First-principles data

crystal & space group & system & method & work function [eV] & experiment \\
\hline
MnSi4P4(001) surface & P1 & top layer Si, then P, Si and P & r2SCAN meta-GGA & 4.83 & - \\
hexagonal WSi2(10-11) surface & - & top layer a half-occupied layer of Si, then Si & r2SCAN meta-GGA & 4.85 & WSi2 (I4/mmm): work function = 4.62 eV \\
C14 TaCr2(10-11) surface & - & top layer a half-occupied layer of Ta, then 2 Cr & r2SCAN meta-GGA & 4.44 & - \\
CuRh(SO4)2(001) surface & C2/m & top layer a half-occupied layer of Cu, then O & r2SCAN meta-GGA & 5.45 & - \\
NaPt3B(0001) surface & P6/mmm & top layer 3 Pt, then NaB2 & r2SCAN meta-GGA & 5.29 & - \\
Heusler Ni2HfSn(111) surface & - & top layer a half-occupied layer of Sn, then Ni & r2SCAN meta-GGA & 4.72 & - \\
Cu7Si(110) surface & Fm-3m & top layer 2 Cu (out of Cu3Si), then 4 Cu & r2SCAN meta-GGA & 4.68 & - \\
La3Co2Al3(001) surface & C2/m & top layer Al, then La & r2SCAN meta-GGA & 3.29 & - \\
YCo3P2(011) surface & Pmmn & top layer P, then Co and Co3P & r2SCAN meta-GGA & 4.49 & - \\
MnFe5Al6(001) surface & Cmmm & top layer 3 Al, then 3 Fe & r2SCAN meta-GGA & 4.53 & - \\
LaIrGe(001) surface & I4_1md & top layer a half-occupied layer of La, then Ir & r2SCAN meta-GGA & 2.69 & - \\
In3SeS3 & I-43m & (211) surface, ending in half a plane of S over In2S2 & r2SCAN meta-GGA & 4.49 & - \\
MgZrZnIn(001) surface & Pmmm & top layer ZrIn, then MgZn & r2SCAN meta-GGA & 4.13 & - \\
MgMo2Si2(110) surface & P4/mbm & top layer a half-occupied layer of Mg, then Mo & r2SCAN meta-GGA & 3.75 & - \\
MnCo3Al2(10-11) surface & P-3m1 & top layer a half-occupied layer of Co, then Mn2Al & r2SCAN meta-GGA & 4.17 & - \\
NdRu2Ge2(103) surface & I4/mmm & top layer Ru, then Ge & r2SCAN meta-GGA & 4.12 & - \\
BaMgIn11(021) surface & C2/m & top layer a half-occupied layer of In, then In and MgIn3 & r2SCAN meta-GGA & 3.95 & - \\
BaCrN3(10-1) surface & P2_1/m & top layer N, then Ba & r2SCAN meta-GGA & 3.41 & - \\
antiperovskite Sc3InN & Pm-3m & (111) surface, ending in half a plane of N over Sc3In & r2SCAN meta-GGA & 4.24 & - \\
TiPdSi & Pnma & (001) surface, ending in Pd over Si & r2SCAN meta-GGA & 4.24 & - \\
HfTa2P(130) surface & Cmcm & top layer P, then Hf & r2SCAN meta-GGA & 4.19 & - \\
MnP-type MoAs & Pnma & (101) surface, ending in As over As and Mo & r2SCAN meta-GGA & 4.68 & - \\
Ca3Mg3In2Ga(11-21) surface & P-62m & top layer 2 In, then 2 Ca & r2SCAN meta-GGA & 3.53 & - \\
Pd6Te(0001) surface & R-3m & top layer Pd, then Pd, Pd, Pd and Pd & r2SCAN meta-GGA & 4.87 & - \\